First-principles data

Compound, Space group, System, Theory, Remark, Result
(101) surface of α-cristobalite SiO2 with a single-silanol density of 4.9 nm⁻², -, "O atom (in C4H10InO3; bonded to 2 O) of the adsorbed product of the step O-InEt2* + O3 → O-InEt(OOOEt)* (earlier: InEt3 binds at O-H and loses Et as C2H6), coverage 0.61 per nm²", HSE06 ΔSCF on r²SCAN+rVV10 geometries, "its lab check passed, but had no case like this; the product may have lower forms", "E_B(O 1s) (adsorbate-free surface E_vac = 0, calibrated to one experimental line) 540.41 eV; O 1s CLS relative to the substrate component 2.46 eV"
orthorhombic HfO2, Pca2_1, "silicon at the hafnium position, charge 0, C1 symmetry, atom: the defect's Si, with 6 O as neighbours", r²SCAN, -, largest principal self-force constant with all other atoms frozen 24.1 eV/Å²; middle eigenvalue of the on-site force-constant matrix with all other atoms held fixed 20.2 eV/Å²; smallest eigenvalue of the on-site force-constant matrix with all other atoms held fixed 16.3 eV/Å²
monoclinic ZrO2, P2_1/c, "interstitial hydrogen neighboring yttrium at the zirconium position, charge -1, spin 1/2, about C1 symmetry, nucleus: Zr with 7 O at 2.08 to 2.26 Å, 3.24 Å from the atom with the most spin", HSE, "hardly checked against measurements for such a metal; this charge is never the stable one; much of the isotropic part may be the PAW potential's error; the isotropic part is numerically unsure by about 3 MHz; the orbital term is left out, and may be large; the isotropic part lacks core polarization", isotropic hyperfine parameter a for zirconium-91 30.1 MHz
N2H4* → NH2NH* + H* on Ru(10-15) with 1.2 chd per nm², -, "1.69 nm² cell, chd: 1,3-cyclohexadiene", optB88-vdW//rev-vdW-DF2, the same calculation in rev-vdW-DF2 missed its lab check on clean surfaces' barriers; the clean surface's cell may differ in width, "transition-state destabilization relative to the clean surface, both energies referenced to the gas (positive = less stable) 0.46 eV"
surface-hydroxylated (0001) α-Al2O3 (areal density of bridging OH = 15.3 nm⁻²), -, "O atom (in C3NiO3; bonded to C; one of 3 alike) of the adsorbed product of the step Ni(CO)4 → Ni(CO)3* + CO, coverage 0.73 per nm²", HSE06 ΔSCF on r²SCAN+rVV10 geometries, "not checked against measurements; the product may have lower forms; less sure, as electrons probably drifted into a level that the hole pulls down", chemical shift ΔE_b of the oxygen 1s binding energy relative to oxygen bonded to carbon in Ni(CO)4 vapour -2.07 eV
reaction Rh(acac)(CO)2(g) + 9/2 chd(g) → Rh(s) + 9/2 C6H6(g) + 4 CO(g) + 2 H2(g) + 3 CH4(g), -, "acac: acetylacetonate, chd: 1,3-cyclohexadiene", RPBE//rev-vdW-DF2, "this method missed its lab check, putting depositions too far uphill", ΔE_el for the reaction -0.71 eV; Gibbs free energy of reaction at 200 °C and 1 bar partial pressure of each gas -6.63 eV; Gibbs free energy of reaction at 300 °C and 1 bar partial pressure of each gas -7.68 eV; Gibbs free energy of reaction at 400 °C and 1 bar partial pressure of each gas -8.74 eV
a-Si3N4 with NH2 and NH (reconstructed) + 0.9 HF nm⁻², -, "recoil ejection of SiF from the surface, kick along the outward normal to the group SiF as a whole, which has 3 Si-N bonds to the surface and whose Si lies 2.60 Å below the highest atom, 1.16 nm² cell at 0 K, one trajectory after a recoil of 17.08 eV, the departing fragment being the kicked atoms with any ligands that hung on them, less any that have broken away", r²SCAN molecular dynamics, a learned potential made the glass, maximum backward pull on the departing fragment 8.58 eV/Å; rise of the leaving fragment at the point of greatest force pulling it back 0.85 Å
zinc-blende GaAs, F-43m, "Si on As's site next to a vacancy of As, net spin 0 μB at charge 0 and 1 μB at charge -1", r²SCAN, "one charge is never the lowest (negative U); other motions may carry the capture; such barriers missed their lab check, and real ones can be far lower", "nonradiative hole capture barrier in the Marcus approximation, charge state -1 before capture 0.11 eV"
reduced-density amorphous InGaZnO4 (ρ = 5.53 g cm⁻³), -, "O atom (neighbours Ga at 1.93 Å (which has 4 O), Ga at 1.96 Å (4 O), Ga at 1.97 Å (4 O), Ga at 2.13 Å (5 O); 2.21 Å from the defect) at an O vacancy (charge +2; the missing O was bonded to 2 Ga and 1 Zn; nearest metals Ga at 1.8 Å, Zn at 2.0 Å, Ga at 2.1 Å, Ga at 3.3 Å and Ga at 3.7 Å)", r²SCAN with half a core hole, such values missed their lab check; a learned potential made the glass, O K-edge XAS onset shift vs. the same atom in the defect-free structure -0.31 eV; O K-edge absorption centroid shift relative to the same atom without the defect -0.47 eV